compound	case	theory	remark	quadrupole coupling C_Q of ¹⁷O [MHz]	field-gradient asymmetry η
low-density amorphous InGaZnO4 (5.24 g/cm³)	O atom (of a hydroxyl; neighbours In at 2.22 Å (which has 5 O), In at 2.25 Å (6 O), In at 2.30 Å (5 O); H at 0.969 Å; 0.97 Å from the defect) at interstitial H (charge +1; as a hydroxyl; nearest metals In at 2.6 Å, In at 2.7 Å, In at 2.7 Å, Zn at 2.7 Å and Zn at 3.6 Å)	r2SCAN	such values missed their lab check; a learned potential made the glass	-6.36	0.44